Q: What does r2SCAN give for Ga3Ti2Hf3 (P63/mcm, no. 193) (-0.8% (0001) biaxial strain)?
A: The computed band gap is 0.00 eV.

Q: What does LDA give for Pd6Ge2Si (P-62m, no. 189) (under biaxial strain of +3.6% in the (0001) plane, other dimensions fixed)?
A: The D(E) averaged from about 0.2 eV below to about 0.2 eV above EF is 0.279 states/eV per atom.

Task: estimate the LDA result for Cu7Ni (Cmmm, no. 65) (at 4 GPa).
Answer: D(E) averaged from about 0.2 eV below to about 0.2 eV above EF 0.369 states/eV per atom

Q: What does PBE+D3 give for SnCs2BrI5 (I4mm, no. 107) (+2.4% (001) biaxial strain)?
A: The volume per atom is 46.4 A^3/atom.